pristine Co(0001), S atom (in F2S; bonded to 2 F, and to 3 Co of the surface) of reacted SF4 (split into F2S (on Co) and 2 × F (on Co)), surface concentration Γ = 1.19 nm⁻²
functional: r2SCAN+rVV10
remark: other products may be lower
length of the S–F bond: 1.65 Å
distance from S to the nearest surface Co atom: 2.06 Å
maximum S–Co bond distance to the substrate: 2.68 Å
height above the topmost non-hydrogen atom of the adsorbate-free surface: 1.7 Å